Formula, Symmetry, Functional, Calculated electronic band gap [eV]
NaLiCdSnS4, P2/c, HSE06+D3, 2.3